Relaxed structures from a DFT study of Si on Ge's site in free-standing monolayer GeS (puckered)

They can include metastable forms and reference structures, such as a clean host or a free molecule. Learned potentials proposed many of the starting structures, and made any amorphous part.

A slab (Ge49S50Si, charge +1, net moment 1 μB), relaxed in HSE06:
100
Lattice="17.7165 0 0 0 23.2662 0 0 0 19" pbc="T T F"
Ge 3.619 4.721 8.139
Ge 17.64 4.722 8.141
Ge 3.549 23.141 8.087
Ge 17.711 23.141 8.087
Ge 10.631 4.639 8.194
Ge 7.155 4.67 8.165
Ge 14.106 4.672 8.166
Ge 3.546 9.256 8.249
Ge 17.713 9.256 8.25
Ge 7.083 23.246 8.213
Ge 10.63 23.241 8.228
Ge 14.178 23.245 8.214
S 1.771 3.042 8.267
Ge 7.087 9.258 8.257
Ge 10.629 9.274 8.264
Ge 14.173 9.259 8.259
Ge 3.546 13.877 8.282
Ge 7.091 13.882 8.291
Ge 10.63 13.882 8.297
Ge 14.169 13.881 8.292
Ge 17.714 13.877 8.283
Ge -0.001 18.502 8.251
Ge 3.545 18.502 8.25
Ge 7.084 18.543 8.277
Ge 14.176 18.543 8.278
Ge 10.63 18.567 8.289
S 5.343 3.07 8.4
S 15.917 3.072 8.403
S 8.871 3.02 8.487
S 12.39 3.02 8.489
S 1.772 7.635 8.528
S 5.311 7.628 8.534
S 15.949 7.629 8.535
S 8.861 7.651 8.544
S 12.399 7.652 8.545
S 1.772 21.593 8.491
S 1.772 12.271 8.586
S 5.319 12.273 8.594
S 8.86 12.272 8.604
S 12.4 12.272 8.605
S 15.94 12.273 8.595
S 1.772 16.91 8.581
S 5.322 16.927 8.596
S 15.938 16.927 8.597
S 8.861 16.963 8.619
S 12.398 16.963 8.619
S 5.305 21.627 8.557
S 8.844 21.649 8.565
S 12.417 21.648 8.565
S 15.956 21.627 8.557
Si 1.772 2.14 10.217
S 0.067 0.843 10.398
S 3.476 0.841 10.399
S 10.63 0.72 10.516
S 7.04 0.772 10.488
S 14.221 0.769 10.49
S 0.012 5.255 10.456
S 3.532 5.254 10.454
S 7.091 5.303 10.485
S 10.63 5.32 10.506
S 14.168 5.306 10.487
S 0.011 19.273 10.545
S 3.534 19.273 10.544
S 0.002 9.927 10.554
S 3.542 9.927 10.553
S 7.081 9.926 10.564
S 10.629 9.935 10.575
S 14.179 9.927 10.566
S -0.001 14.593 10.582
S 3.544 14.593 10.582
S 7.09 14.604 10.589
S 10.63 14.61 10.593
S 14.17 14.604 10.59
S 7.074 19.315 10.569
S 10.63 19.342 10.576
S 14.186 19.315 10.57
Ge 5.346 2.469 10.711
Ge 15.916 2.467 10.713
Ge 8.866 2.342 10.798
Ge 12.398 2.34 10.8
Ge 1.772 6.884 10.8
Ge 5.307 6.889 10.815
Ge 8.862 6.926 10.833
Ge 12.397 6.928 10.834
Ge 15.953 6.89 10.817
Ge 1.772 20.866 10.826
Ge 1.772 11.538 10.877
Ge 5.312 11.538 10.884
Ge 8.853 11.539 10.895
Ge 12.406 11.539 10.896
Ge 15.948 11.538 10.885
Ge 1.772 16.194 10.888
Ge 5.313 16.2 10.898
Ge 8.858 16.212 10.912
Ge 12.402 16.212 10.913
Ge 15.947 16.2 10.899
Ge 5.292 20.883 10.867
Ge 8.846 20.937 10.87
Ge 12.414 20.936 10.87
Ge 15.968 20.882 10.868

A slab (Ge49S50Si, charge -1, net moment 1 μB), relaxed in r2SCAN+rVV10:
100
Lattice="17.6653 0 0 0 23.0312 0 0 0 19" pbc="T T F"
Ge 3.061 22.972 7.643
Ge 0.111 22.799 7.772
Ge 14.141 22.844 8.143
Ge 14.117 4.581 8.247
Ge 0.019 4.67 8.248
Ge 3.556 18.337 8.22
Ge 17.624 18.32 8.232
S 1.7 21.055 8.163
S 1.849 3.091 8.318
Ge 7.068 4.523 8.324
Ge 10.578 4.532 8.306
Ge 3.657 4.673 8.301
Ge 17.657 13.785 8.347
Ge 14.09 18.346 8.32
Ge 10.556 22.929 8.289
Ge 6.934 22.979 8.344
S 15.948 3.012 8.401
Ge 0.01 9.195 8.354
Ge 3.551 9.219 8.363
Ge 7.094 9.222 8.376
Ge 10.628 9.193 8.371
Ge 14.145 9.178 8.367
Ge 3.54 13.785 8.354
Ge 7.076 13.784 8.388
Ge 10.593 13.786 8.397
Ge 14.12 13.79 8.383
Ge 7.043 18.409 8.358
Ge 10.573 18.36 8.355
S 15.816 21.197 8.418
S 12.376 2.944 8.534
S 1.76 16.73 8.544
S 8.827 2.925 8.637
S 1.786 7.6 8.635
S 5.324 7.621 8.648
S 8.856 7.596 8.633
S 12.385 7.565 8.649
S 15.919 7.571 8.64
S 5.324 16.731 8.619
S 15.853 16.718 8.61
S 12.327 21.321 8.578
S 5.197 21.43 8.595
S 8.774 21.371 8.624
S 5.265 2.954 8.689
S 1.766 12.177 8.655
S 5.307 12.172 8.675
S 8.838 12.163 8.69
S 12.361 12.173 8.682
S 15.89 12.176 8.664
S 12.32 16.728 8.657
S 8.806 16.771 8.673
Si 2.212 1.258 9.526
S 0.181 0.559 10.075
S 14.256 0.635 10.416
S 3.496 19.055 10.484
S 17.653 19.056 10.51
Ge 1.755 20.709 10.53
S 10.634 0.619 10.579
Ge 16.096 2.197 10.64
S 0.04 5.211 10.577
S 10.623 5.229 10.609
S 14.172 5.19 10.572
S 3.557 5.29 10.623
S 7.095 5.295 10.608
S 3.522 14.492 10.637
S 17.662 14.493 10.631
S 14.104 19.017 10.613
S 7.019 19.092 10.645
S 10.574 19.079 10.64
S 6.992 0.654 10.651
S 0.006 9.876 10.655
S 3.536 9.883 10.669
S 7.08 9.876 10.685
S 10.616 9.859 10.678
S 14.146 9.861 10.667
S 7.057 14.472 10.682
S 10.58 14.462 10.693
S 14.121 14.472 10.679
Ge 15.877 20.68 10.724
Ge 12.449 2.199 10.817
Ge 5.214 20.744 10.826
Ge 8.812 2.181 10.937
Ge 12.406 6.803 10.926
Ge 15.929 6.797 10.918
Ge 1.774 6.859 10.922
Ge 5.327 6.892 10.941
Ge 8.875 6.865 10.919
Ge 1.759 16.131 10.861
Ge 5.292 16.109 10.92
Ge 15.886 16.104 10.916
Ge 8.787 20.701 10.914
Ge 12.364 20.662 10.886
Ge 1.765 11.495 10.952
Ge 5.309 11.49 10.972
Ge 8.854 11.48 10.984
Ge 12.378 11.473 10.974
Ge 15.903 11.483 10.957
Ge 8.818 16.094 10.966
Ge 12.348 16.09 10.956
Ge 5.343 2.498 11.054
S 3.225 1.526 11.357

A slab (Ge49S50Si, charge -1, net moment 1 μB), relaxed in r2SCAN+rVV10:
100
Lattice="17.6653 0 0 0 23.0312 0 0 0 19" pbc="T T F"
Ge 17.295 4.689 7.641
Ge 10.63 9.13 7.642
Ge 3.538 9.191 7.629
Ge 7.1 9.153 7.639
Ge 14.383 4.494 7.717
Ge 14.119 9.211 7.67
Ge 17.661 9.246 7.654
Ge 3.539 13.819 7.716
Ge 7.065 13.795 7.713
Ge 10.575 13.789 7.69
Ge 14.087 13.797 7.686
Ge 17.649 13.824 7.702
Ge 3.596 4.475 7.82
Ge 7.086 4.429 7.919
Ge 10.643 4.369 7.872
S 1.751 7.606 7.917
S 5.309 7.58 7.944
S 12.331 12.166 7.944
S 15.881 12.205 7.949
Ge 17.587 18.342 7.907
Ge 3.536 18.391 7.919
Ge 7.05 18.44 7.93
Ge 10.56 18.436 7.888
Ge 14.081 18.373 7.851
Ge 0.04 22.749 7.86
S 1.872 2.869 8.033
S 8.861 7.533 7.961
S 12.403 7.535 7.964
S 15.903 7.658 8.004
S 1.762 12.213 7.964
S 5.297 12.183 7.964
S 8.821 12.166 7.956
S 15.806 16.696 8.042
Ge 14.152 22.98 8.031
Ge 10.554 0.003 8.098
S 15.974 2.71 8.067
S 1.756 16.768 8.091
S 5.306 16.773 8.129
S 8.816 16.796 8.087
S 12.304 16.787 8.097
Ge 6.981 0.106 8.203
S 12.393 2.818 8.238
S 1.705 21.07 8.261
S 15.873 21.296 8.31
S 12.337 21.411 8.326
S 5.19 21.513 8.334
S 8.827 2.851 8.377
S 8.737 21.458 8.388
S 5.291 2.919 8.465
Ge 3.297 22.326 9.478
Si 2.282 1.486 9.587
S 17.639 5.315 9.916
S 3.523 9.88 9.934
S 7.073 9.856 9.936
S 10.608 9.852 9.936
S 14.225 5.268 9.983
S 3.523 5.403 10.043
S 0.001 9.93 9.953
S 14.118 9.916 9.962
S 3.529 14.426 10.032
S 7.069 14.415 10.029
S 10.563 14.418 10.005
S 14.072 14.389 10
S 17.636 14.439 10.018
S 0.301 0.605 10.114
S 10.646 5.298 10.091
S 7.095 5.415 10.105
Ge 1.719 6.95 10.226
Ge 8.841 11.451 10.249
Ge 12.335 11.496 10.249
S 17.519 18.745 10.233
S 7.059 18.968 10.233
S 10.566 19.027 10.213
S 14.069 18.966 10.185
S 14.261 0.664 10.312
Ge 12.442 6.867 10.274
Ge 15.922 6.918 10.317
Ge 5.288 7.011 10.277
Ge 8.907 6.967 10.294
Ge 1.777 11.512 10.259
Ge 5.306 11.462 10.252
Ge 15.885 11.522 10.252
Ge 15.832 16.018 10.337
S 3.525 18.904 10.276
S 10.619 0.618 10.408
Ge 16.097 2.285 10.376
Ge 1.751 16.026 10.369
Ge 5.307 16.018 10.394
Ge 8.815 16.039 10.36
Ge 12.325 15.999 10.366
S 6.954 0.712 10.518
Ge 12.42 2.277 10.541
Ge 1.697 20.418 10.601
Ge 15.887 20.47 10.57
Ge 5.19 20.629 10.606
Ge 8.768 20.599 10.613
Ge 12.339 20.606 10.57
Ge 8.833 2.229 10.708
Ge 5.442 2.728 10.85
S 3.222 2.082 11.371

A slab (Ge49S50Si, charge -2), relaxed in r2SCAN+rVV10:
100
Lattice="17.6653 0 0 0 23.0312 0 0 0 19" pbc="T T F"
Ge 1.886 22.776 7.57
Ge 17.018 0.135 8.238
S 1.77 20.562 8.324
Ge 14.368 22.964 8.26
Ge 10.611 22.736 8.545
S 1.749 3.037 8.618
Ge 7.048 4.521 8.599
Ge 3.589 4.584 8.574
Ge 10.537 4.601 8.61
Ge 0.018 4.759 8.625
Ge 14.051 4.765 8.623
Ge 17.616 18.319 8.562
Ge 3.625 18.411 8.61
S 15.88 21.099 8.615
Ge 6.969 22.778 8.609
Ge 14.098 18.233 8.677
S 12.357 3.055 8.798
S 15.881 3.233 8.811
Ge 0.009 9.235 8.771
Ge 3.545 9.245 8.775
Ge 7.048 9.238 8.798
Ge 14.126 9.236 8.791
Ge 10.57 9.252 8.804
Ge 3.543 13.821 8.796
Ge 14.111 13.779 8.845
Ge 17.662 13.801 8.771
Ge 7.071 18.309 8.797
Ge 10.593 18.307 8.813
S 5.26 2.923 8.872
S 8.822 2.948 8.873
Ge 7.077 13.821 8.878
Ge 10.592 13.768 8.868
S 1.797 16.764 8.881
S 12.332 21.191 8.907
S 5.23 21.319 8.931
S 1.78 7.631 9.022
S 5.29 7.617 9.031
S 8.812 7.624 9.028
S 12.343 7.641 9.043
S 15.904 7.612 9.029
S 15.837 16.614 9.015
S 8.823 21.225 8.998
S 12.352 12.137 9.133
S 1.771 12.19 9.077
S 5.303 12.199 9.114
S 8.825 12.16 9.15
S 15.899 12.173 9.093
S 5.362 16.653 9.092
S 8.841 16.68 9.135
S 12.334 16.652 9.105
Si 1.968 1.07 9.665
S 17.605 0.685 10.496
S 14.267 0.715 10.552
Ge 1.776 20.687 10.621
S 10.643 0.615 10.793
S 17.645 19.005 10.849
S 7.025 0.628 10.878
S 3.516 5.196 10.911
S 7.053 5.216 10.912
S 10.583 5.246 10.939
S 3.531 19.025 10.902
S 14.15 19.03 10.927
Ge 12.422 2.19 11.04
S 0.028 5.259 10.96
S 14.101 5.295 10.964
S 0.024 14.511 11.039
Ge 15.92 20.661 10.972
Ge 15.932 2.362 11.054
S 10.581 9.846 11.122
S 0.009 9.874 11.074
S 3.528 9.889 11.082
S 7.041 9.871 11.111
S 14.146 9.86 11.101
S 14.129 14.401 11.142
S 3.504 14.507 11.072
S 7.061 19.018 11.069
S 10.612 18.981 11.094
Ge 8.825 2.157 11.163
Ge 5.281 2.341 11.209
S 7.072 14.418 11.183
S 10.603 14.419 11.167
Ge 1.771 16.207 11.197
Ge 5.264 20.729 11.152
Ge 12.369 20.657 11.179
S 3.27 1.107 11.331
Ge 1.811 6.839 11.289
Ge 5.281 6.783 11.286
Ge 8.8 6.816 11.285
Ge 12.314 6.87 11.313
Ge 15.907 6.856 11.303
Ge 15.886 16.092 11.308
Ge 8.828 20.615 11.298
Ge 1.767 11.509 11.363
Ge 5.289 11.506 11.396
Ge 8.816 11.472 11.43
Ge 12.357 11.458 11.415
Ge 15.911 11.489 11.379
Ge 12.374 16.039 11.405
Ge 5.306 16.1 11.369
Ge 8.831 16.061 11.426

A slab (Ge49S50Si, charge -2), relaxed in r2SCAN+rVV10:
100
Lattice="17.6653 0 0 0 23.0312 0 0 0 19" pbc="T T F"
Ge 2.856 0.073 7.591
Ge 0.269 22.877 7.627
S 1.726 21.043 8.237
S 1.839 3.184 8.403
Ge 14.092 4.618 8.41
Ge 3.671 4.727 8.444
Ge 17.659 4.735 8.375
Ge 14.173 22.624 8.353
S 15.928 3.076 8.522
Ge 7.084 4.549 8.497
Ge 10.577 4.536 8.485
Ge 3.574 18.357 8.535
Ge 6.962 22.808 8.544
Ge 0.006 9.263 8.617
Ge 3.555 9.28 8.63
Ge 17.624 18.368 8.568
Ge 10.578 22.81 8.58
S 12.375 2.955 8.695
Ge 7.096 9.288 8.67
Ge 10.624 9.273 8.675
Ge 14.136 9.258 8.656
Ge 3.542 13.839 8.722
Ge 17.656 13.847 8.714
S 8.828 2.933 8.8
S 5.272 2.997 8.803
S 1.784 7.659 8.841
Ge 7.071 13.835 8.795
Ge 10.59 13.846 8.837
Ge 14.124 13.858 8.793
Ge 10.577 18.286 8.798
Ge 7.076 18.403 8.789
Ge 14.068 18.393 8.774
S 15.733 20.957 8.757
S 5.325 21.215 8.838
S 12.377 7.64 8.895
S 15.909 7.64 8.859
S 5.327 7.677 8.879
S 8.86 7.661 8.884
S 1.765 16.753 8.886
S 1.764 12.227 8.985
S 5.303 12.21 9.026
S 15.893 12.227 9.017
S 5.333 16.74 9.009
S 15.85 16.763 8.996
S 12.304 21.215 8.961
S 8.823 21.272 8.984
S 8.83 12.205 9.064
S 12.37 12.226 9.058
S 8.813 16.706 9.129
S 12.314 16.671 9.122
Si 2.164 1.28 9.533
S 0.13 0.574 10.008
S 14.28 0.639 10.553
Ge 1.759 20.852 10.614
Ge 16.141 2.168 10.741
S 0.036 5.229 10.721
S 14.169 5.213 10.743
S 6.971 0.667 10.805
S 10.638 0.653 10.812
S 10.624 5.234 10.793
S 3.552 5.3 10.782
S 7.094 5.303 10.793
S 0.036 19.121 10.822
S 3.468 19.127 10.765
S 0.01 9.876 10.935
Ge 12.491 2.198 10.977
S 3.526 9.88 10.951
S 7.069 9.874 10.994
S 10.616 9.877 10.999
S 14.154 9.869 10.974
S 0.01 14.528 10.994
S 3.51 14.51 11.005
Ge 15.852 20.675 11.035
Ge 8.783 2.192 11.103
Ge 12.403 6.801 11.145
Ge 15.931 6.801 11.113
Ge 1.769 6.858 11.107
Ge 5.32 6.885 11.149
Ge 8.875 6.855 11.143
S 7.027 14.462 11.102
S 14.153 14.482 11.099
S 14.075 18.946 11.091
S 7.048 19.034 11.08
S 10.57 19.032 11.079
Ge 5.252 20.752 11.077
Ge 5.293 2.492 11.165
S 10.575 14.401 11.153
Ge 1.764 16.189 11.195
Ge 1.764 11.494 11.261
Ge 5.295 11.481 11.299
Ge 8.841 11.482 11.334
Ge 12.387 11.48 11.324
Ge 15.915 11.483 11.284
Ge 5.275 16.129 11.3
Ge 15.906 16.151 11.288
Ge 12.36 20.62 11.286
Ge 8.797 20.666 11.291
S 3.17 1.526 11.389
Ge 8.816 16.057 11.409
Ge 12.344 16.066 11.401

A slab (Ge49S50Si, charge -2), relaxed in HSE06:
100
Lattice="17.7165 0 0 0 23.2662 0 0 0 19" pbc="T T F"
Ge 2.855 0.061 7.598
Ge 0.272 23.088 7.635
S 1.729 21.261 8.255
Ge 17.714 4.769 8.437
Ge 14.224 22.773 8.363
S 1.849 3.208 8.457
Ge 7.116 4.585 8.548
Ge 10.612 4.568 8.544
Ge 14.13 4.659 8.472
Ge 3.679 4.758 8.499
Ge 3.579 18.523 8.53
Ge 7.021 22.96 8.523
S 15.974 3.124 8.575
Ge 17.677 18.536 8.575
Ge 10.633 22.978 8.595
S 12.415 2.992 8.746
Ge 0.007 9.333 8.681
Ge 10.655 9.349 8.736
Ge 14.179 9.331 8.718
Ge 3.563 9.35 8.69
Ge 7.116 9.361 8.726
Ge 3.553 13.947 8.734
Ge 17.711 13.956 8.732
S 5.298 3.044 8.843
S 8.859 2.965 8.843
Ge 7.09 13.945 8.806
Ge 14.17 13.969 8.814
Ge 10.617 18.409 8.798
Ge 14.105 18.546 8.785
Ge 7.115 18.559 8.781
S 15.77 21.094 8.77
S 5.406 21.334 8.782
S 1.789 7.73 8.916
S 15.956 7.714 8.93
S 5.341 7.75 8.941
Ge 10.624 13.96 8.859
S 1.772 16.911 8.877
S 8.887 7.739 8.956
S 12.413 7.718 8.969
S 1.771 12.336 9.014
S 5.316 12.318 9.049
S 15.945 12.336 9.049
S 5.35 16.908 8.99
S 15.9 16.92 8.984
S 8.881 21.438 8.999
S 12.35 21.379 8.992
S 8.854 12.317 9.087
S 12.41 12.337 9.086
S 8.846 16.832 9.12
S 12.356 16.795 9.119
Si 2.166 1.282 9.55
S 0.14 0.57 10.017
S 14.338 0.611 10.544
Ge 1.756 21.033 10.622
S 6.992 0.624 10.775
S 10.679 0.624 10.813
Ge 16.191 2.148 10.765
S 0.031 5.282 10.781
S 3.567 5.347 10.835
S 7.113 5.346 10.842
S 10.653 5.283 10.847
S 14.204 5.267 10.802
S 0.043 19.281 10.829
S 3.479 19.313 10.751
Ge 12.542 2.159 11.002
S 0.014 9.985 10.986
S 3.538 9.989 10.998
S 7.087 9.985 11.037
S 10.645 9.995 11.046
S 14.197 9.982 11.022
S 0.017 14.679 10.998
S 3.524 14.66 11.001
Ge 15.891 20.813 11.047
Ge 5.294 20.914 11.029
Ge 8.801 2.141 11.119
S 7.041 14.607 11.099
S 14.205 14.624 11.107
S 14.114 19.08 11.104
S 7.081 19.182 11.072
S 10.607 19.162 11.079
Ge 5.322 2.46 11.185
Ge 1.776 6.902 11.171
Ge 5.338 6.932 11.2
Ge 8.898 6.9 11.203
Ge 12.434 6.852 11.207
Ge 15.974 6.853 11.174
S 10.607 14.531 11.166
Ge 1.776 16.342 11.181
Ge 1.772 11.607 11.29
Ge 5.31 11.597 11.324
Ge 15.965 11.597 11.316
Ge 5.292 16.283 11.278
Ge 15.958 16.302 11.275
Ge 8.839 20.803 11.298
Ge 12.393 20.751 11.308
S 3.184 1.531 11.402
Ge 8.862 11.6 11.357
Ge 12.425 11.598 11.352
Ge 8.843 16.193 11.4
Ge 12.381 16.199 11.398

A slab (Ge49S50Si, charge +2), relaxed in HSE06:
100
Lattice="17.7165 0 0 0 23.2662 0 0 0 19" pbc="T T F"
Ge 3.568 23.027 7.999
Ge 17.693 23.027 7.999
Ge 7.083 0.004 8.207
Ge 14.177 0.004 8.207
S 1.772 3.157 8.153
Ge 10.63 4.687 8.189
Ge 7.221 4.756 8.164
Ge 14.04 4.756 8.164
Ge 3.707 4.907 8.175
Ge 17.553 4.906 8.175
Ge 10.63 23.26 8.229
S 5.365 3.183 8.348
S 15.895 3.183 8.348
Ge 3.556 9.268 8.303
Ge 7.09 9.263 8.311
Ge 10.63 9.295 8.324
Ge 14.171 9.263 8.311
Ge 17.704 9.268 8.303
Ge -0.001 18.451 8.314
Ge 3.545 18.451 8.314
Ge 7.081 18.512 8.334
Ge 14.18 18.513 8.334
Ge 10.63 18.551 8.338
Ge 3.547 13.847 8.354
Ge 17.714 13.847 8.354
Ge 7.093 13.855 8.36
Ge 10.63 13.852 8.363
Ge 14.167 13.855 8.36
S 8.885 3.058 8.473
S 12.375 3.058 8.473
S 1.772 21.557 8.506
S 1.772 7.645 8.567
S 5.306 7.606 8.58
S 15.954 7.606 8.58
S 8.864 7.662 8.593
S 12.397 7.661 8.593
S 5.306 21.621 8.594
S 15.954 21.621 8.593
S 8.83 21.68 8.592
S 12.43 21.68 8.592
S 1.772 12.237 8.661
S 5.321 12.246 8.672
S 8.859 12.242 8.679
S 12.401 12.242 8.679
S 15.939 12.246 8.672
S 1.772 16.873 8.664
S 5.323 16.897 8.68
S 15.937 16.897 8.68
S 8.863 16.954 8.704
S 12.397 16.954 8.704
Si 1.772 1.889 9.762
S 0.066 0.965 10.421
S 3.478 0.965 10.421
S 10.63 0.75 10.513
S 7.025 0.862 10.465
S 14.236 0.862 10.465
S 0.015 5.264 10.5
S 3.529 5.264 10.5
S 7.103 5.301 10.512
S 10.63 5.33 10.523
S 14.158 5.3 10.512
S 3.546 9.892 10.616
S 7.077 9.891 10.626
S 10.63 9.911 10.647
S 14.184 9.89 10.626
S 17.715 9.892 10.616
S 0.012 19.258 10.614
S 3.531 19.258 10.614
S 7.072 19.332 10.623
S 14.188 19.332 10.623
S 10.63 19.389 10.615
Ge 5.421 2.642 10.654
Ge 15.839 2.643 10.654
S -0.002 14.556 10.662
S 3.546 14.556 10.662
S 7.094 14.577 10.664
S 10.63 14.583 10.664
S 14.166 14.577 10.664
Ge 8.887 2.392 10.792
Ge 12.373 2.392 10.792
Ge 1.772 6.923 10.842
Ge 5.327 6.897 10.875
Ge 8.875 6.938 10.884
Ge 12.385 6.938 10.884
Ge 15.934 6.896 10.875
Ge 1.772 20.832 10.889
Ge 5.285 20.866 10.936
Ge 15.975 20.866 10.935
Ge 8.84 20.971 10.912
Ge 12.42 20.971 10.911
Ge 1.772 11.504 10.953
Ge 5.314 11.509 10.964
Ge 8.848 11.511 10.974
Ge 12.413 11.511 10.974
Ge 15.946 11.509 10.964
Ge 1.772 16.149 10.981
Ge 5.315 16.161 10.989
Ge 8.861 16.184 11.001
Ge 12.4 16.184 11.001
Ge 15.946 16.161 10.989

A slab (Ge49S50Si, charge +1, net moment 1 μB), relaxed in HSE06:
100
Lattice="17.7165 0 0 0 23.2662 0 0 0 19" pbc="T T F"
Ge 17.63 22.938 7.721
Ge 17.673 18.428 8.032
Ge 3.271 23.012 7.994
Ge 14.155 4.638 8.126
Ge 0.02 4.717 8.142
Ge 0.019 9.219 8.14
Ge 14.201 9.192 8.144
Ge 3.555 13.844 8.128
Ge 17.711 13.85 8.112
Ge 14.158 13.867 8.134
Ge 3.55 18.448 8.066
Ge 14.124 18.519 8.102
Ge 7.038 18.551 8.139
S 1.704 21.327 8.089
Ge 14.139 23.216 8.052
Ge 10.58 0.042 8.2
S 1.9 3.078 8.206
Ge 7.148 4.603 8.222
Ge 10.64 4.587 8.192
Ge 3.709 4.737 8.185
Ge 10.68 9.218 8.161
Ge 3.575 9.252 8.157
Ge 7.137 9.252 8.167
Ge 7.103 13.853 8.155
Ge 10.627 13.866 8.153
Ge 10.58 18.594 8.16
Ge 7.003 0.208 8.34
S 16.01 3.051 8.286
S 15.862 21.505 8.3
S 12.431 2.982 8.447
S 1.775 12.248 8.44
S 15.933 12.26 8.441
S 1.763 16.869 8.378
S 5.325 16.886 8.443
S 15.887 16.882 8.407
S 12.353 21.664 8.438
S 1.805 7.627 8.461
S 5.354 7.648 8.47
S 8.902 7.624 8.467
S 12.439 7.584 8.476
S 15.984 7.579 8.454
S 5.332 12.245 8.463
S 8.873 12.249 8.477
S 12.396 12.261 8.466
S 8.817 16.99 8.497
S 12.336 16.965 8.469
S 8.735 21.771 8.518
S 5.328 3.032 8.611
S 8.879 2.974 8.567
S 5.14 21.857 8.601
Si 2.195 1.424 9.548
S 0.243 0.586 9.978
S 14.327 0.698 10.335
S 17.682 19.207 10.325
S 14.234 5.243 10.444
S 0.057 5.261 10.446
S 0.008 9.937 10.431
S 14.198 9.922 10.433
S 3.534 14.576 10.425
S 10.61 14.615 10.448
S 14.146 14.605 10.431
S 17.701 14.586 10.406
S 3.484 19.215 10.365
S 14.145 19.286 10.394
S 6.991 19.371 10.426
S 10.571 19.373 10.442
S 10.685 0.686 10.512
Ge 16.139 2.299 10.528
S 10.678 5.3 10.485
S 3.584 5.355 10.483
S 7.141 5.374 10.495
S 3.556 9.944 10.455
S 7.114 9.938 10.469
S 10.662 9.926 10.46
S 7.086 14.583 10.454
Ge 1.713 20.805 10.516
S 7.032 0.789 10.647
Ge 15.936 20.845 10.636
Ge 12.503 2.282 10.744
Ge 15.952 11.544 10.74
Ge 1.773 11.552 10.743
Ge 1.757 16.182 10.701
Ge 5.305 16.175 10.748
Ge 15.927 16.194 10.718
Ge 12.385 20.93 10.734
Ge 1.788 6.941 10.76
Ge 12.468 6.882 10.776
Ge 15.989 6.872 10.753
Ge 5.358 6.987 10.779
Ge 8.936 6.962 10.774
Ge 5.334 11.55 10.766
Ge 8.893 11.541 10.777
Ge 12.43 11.533 10.761
Ge 8.836 16.205 10.785
Ge 12.38 16.216 10.762
Ge 8.783 20.977 10.782
Ge 8.912 2.303 10.888
Ge 5.17 20.846 10.851
Ge 5.414 2.663 10.979
S 3.312 1.495 11.279

A slab (Ge49S50Si, charge +1, net moment 1 μB), relaxed in HSE06:
100
Lattice="17.7165 0 0 0 23.2662 0 0 0 19" pbc="T T F"
Ge 17.64 23.066 7.664
Ge 10.677 9.219 7.799
Ge 14.19 9.179 7.79
Ge 17.708 9.222 7.778
Ge 3.549 9.271 7.786
Ge 7.132 9.272 7.793
Ge 3.535 13.875 7.762
Ge 7.087 13.88 7.781
Ge 10.617 13.892 7.78
Ge 14.141 13.899 7.769
Ge 17.69 13.887 7.754
Ge 3.523 18.483 7.775
Ge 17.647 18.495 7.808
Ge 14.108 18.574 7.832
Ge 14.134 0.008 7.931
Ge 14.146 4.617 7.899
Ge 0.027 4.655 7.898
Ge 3.677 4.721 7.947
Ge 7.033 18.585 7.855
Ge 10.567 18.635 7.872
S 1.664 21.391 7.898
Ge 10.57 0.092 8.047
S 1.911 2.993 8.017
Ge 7.122 4.612 8.003
Ge 10.615 4.584 7.971
S 15.995 3.024 8.127
S 1.783 7.644 8.121
S 8.891 7.64 8.13
S 15.972 7.571 8.127
S 5.34 7.677 8.107
S 1.754 12.279 8.062
S 5.314 12.271 8.078
S 8.859 12.275 8.089
S 12.384 12.283 8.082
S 15.916 12.291 8.066
S 1.734 16.909 8.072
S 5.307 16.92 8.121
S 15.861 16.92 8.082
S 12.323 17.005 8.147
Ge 7.006 0.296 8.195
S 12.427 7.579 8.153
S 8.811 17.01 8.157
S 15.87 21.592 8.186
S 12.406 2.986 8.27
S 12.342 21.716 8.272
S 8.715 21.829 8.343
S 5.156 21.877 8.292
S 8.846 2.987 8.4
S 5.302 3.066 8.478
Ge 3.179 22.703 8.993
Si 2.163 1.566 9.598
S 0.227 0.659 9.971
S 14.185 9.95 10.066
S 3.538 9.98 10.079
S 7.1 9.976 10.089
S 10.65 9.961 10.087
S 17.705 9.974 10.06
S 3.519 14.576 10.067
S 7.071 14.585 10.088
S 10.596 14.614 10.084
S 14.126 14.608 10.073
S 17.68 14.596 10.057
S 17.629 19.136 10.131
S 3.488 19.2 10.097
S 14.289 0.749 10.222
S 0.06 5.302 10.172
S 14.221 5.294 10.194
S 10.656 5.369 10.235
S 3.573 5.467 10.206
S 7.122 5.48 10.235
S 7.008 19.32 10.16
S 14.116 19.267 10.151
S 10.554 19.353 10.178
Ge 1.705 20.737 10.326
S 10.65 0.725 10.366
Ge 16.081 2.371 10.406
Ge 15.989 6.919 10.443
Ge 1.761 7.028 10.44
Ge 5.341 7.109 10.438
Ge 1.753 11.588 10.366
Ge 5.318 11.586 10.383
Ge 8.88 11.578 10.392
Ge 12.42 11.566 10.38
Ge 15.933 11.578 10.366
Ge 1.743 16.178 10.379
Ge 5.289 16.169 10.414
Ge 8.823 16.202 10.437
Ge 12.361 16.212 10.428
Ge 15.902 16.199 10.383
S 6.964 0.837 10.507
Ge 12.455 6.948 10.475
Ge 8.927 7.06 10.46
Ge 15.911 20.804 10.481
Ge 12.362 20.901 10.535
Ge 12.458 2.336 10.586
Ge 5.202 20.832 10.555
Ge 8.772 20.94 10.571
Ge 8.867 2.336 10.73
Ge 5.413 2.817 10.86
S 3.181 2.009 11.336
